First-principles data

[PET-OMAD-S (machine-learned potential)] hexagonal Ge3Si3N8 [P-6], (0001) in-plane biaxial strain of -1%: wavenumber of the lowest-lying optical phonon at the Brillouin zone centre (negative if imaginary) = 92.73 cm⁻¹
[PET-OMat-S (machine-learned potential)] tetragonal ZrBa2Te4 [I4/mmm]: wavenumber of the lowest-lying optical phonon at the Brillouin zone centre (negative if imaginary) = -42.49 cm⁻¹
[DFT-PBEsol] trigonal AlSc2N3 [P-3m1]: wavenumber of the lowest-lying optical phonon at the Brillouin zone centre (negative if imaginary) = 185.7 cm⁻¹
[DFT-PBEsol] trigonal Cd2MgTe3 [P3m1]: wavenumber of the lowest-lying optical phonon at the Brillouin zone centre (negative if imaginary) = 26.07 cm⁻¹
[PET-OMat-S (machine-learned potential)] tetragonal Cd3BeO4 [I-42m]: wavenumber of the lowest-lying optical phonon at the Brillouin zone centre (negative if imaginary) = 80.47 cm⁻¹
[rigid-ion Morse (force field)] tetragonal ZrSc2BaO6 [P4/mmm]: wavenumber of the lowest-lying optical phonon at the Brillouin zone centre (negative if imaginary) = -216.8 cm⁻¹
[r2SCAN+rVV10] Al4TeSe2S [P3m1]: wavenumber of the lowest-lying optical phonon at the Brillouin zone centre (negative if imaginary) = 20.93 cm⁻¹
[MACE-MPA-0 (machine-learned potential)] BaGeO3 [P63mc]: wavenumber of the lowest-lying optical phonon at the Brillouin zone centre (negative if imaginary) = 60.50 cm⁻¹
[MACE-MPA-0+D3(BJ) (machine-learned potential)] trigonal AlGaCu2O4 [P-3m1]: wavenumber of the lowest-lying optical phonon at the Brillouin zone centre (negative if imaginary) = 60.37 cm⁻¹
[DFT-PBEsol] cubic AuPdMgLi [F-43m] (remark: doubtful): wavenumber of the lowest-lying optical phonon at the Brillouin zone centre (negative if imaginary) = 138.0 cm⁻¹
[DFT-PBE] hexagonal CuIr [P-6m2]: wavenumber of the lowest-lying optical phonon at the Brillouin zone centre (negative if imaginary) = 97.79 cm⁻¹
[DFT (LDA)] trigonal ZnMgO2 [P3m1]: wavenumber of the lowest-lying optical phonon at the Brillouin zone centre (negative if imaginary) = 130.7 cm⁻¹, mean electronic dielectric constant ε∞ = 3.759, mean long-wavelength refractive index = 1.939